Compound & Case & Theory & Remark & E$_B$(Ti 2p3/2) (E$_F$ = 0, calibrated to one experimental line) [eV] \\
\hline
clean (100)-oriented TiN surface & surface Ti atom (bonded to 5 N, and to N of the adsorbate; level with the adsorbate-free surface's top heavy atom; one of 3 alike) beside intact adsorbed ZrCp(NMe2)3, coverage 0.86 × 10¹⁴ cm⁻² & PBEsol ΔSCF on r²SCAN+rVV10 geometries & its lab check passed, but had no case like this; its calibration, in a metal, may not carry over & 454.91 \\
clean C54-TiSi$_2$(001) & surface Ti atom (bonded to 8 Si, and to F of the adsorbate; 0.1 Å above the adsorbate-free surface's top heavy atom) beside reacted WF6 (split into F4W (on Si and Ti), F (on Si and Ti) and F (on Ti)), coverage 0.64 × 10¹⁴ cm⁻² & PBEsol ΔSCF on r²SCAN+rVV10 geometries & its lab check passed, but had no case like this; the thin slab distorts; the surface is metastable, as it has a lower form; its calibration, in a metal, may not carry over; other products may be lower & 454.11 \\